Simulation summary

| Crystal | Case | Functional | Remark | Result |
|---|---|---|---|---|
| adsorbed NH$_{3}$ on bare Ag(111) | intact molecule, surface coverage 0.87 nm^-2 | vdW-DF2 | the same calculation in r2SCAN+rVV10 missed its lab check | electronic adsorption energy ΔE$_{ads}$, exothermic negative -0.39 eV |
| Nd-substituted anatase TiO$_{2}$ with 2 Nd on the Ti sublattice and 1 vacancy on the O sublattice per 8 f.u. | most stable arrangement identified, cell fully relaxed at 0 GPa | HSE06 on r2SCAN+rVV10 geometries | the same calculation in r2SCAN+rVV10 missed its lab check; the rutile cell is partly reconstructed; the anatase cell is probably only metastable; the anatase cell is partly reconstructed; these methods wrongly put other TiO2 phases below rutile | energy relative to rutile -160.8 meV per formula unit |